Task: estimate the HSE06 + one-dimensional multiphonon theory result for the gallium vacancy (V_Ga) in hexagonal gallium nitride (spin-polarized, total moment 3 μB at charge state 0 and 2 μB at charge state -1) (remark: the spin is unsure; the carrier changes its orbital on the way; from an extrapolated curve; other routes probably dominate; such values missed their lab check badly, and real capture can be far faster).
Answer: σp(T = 150 K) for direct multiphonon capture of a hole at a defect of charge -1 4e-19 cm², σp(T = 450 K) for direct multiphonon capture of a hole at a defect of charge -1 1.9e-18 cm², Cp (300 K, direct multiphonon capture, defect charge q = -1 before capture) 7.1e-12 cm³/s and local Arrhenius activation energy of the cross-section for capturing a hole at charge -1, near 300 K 0.05 eV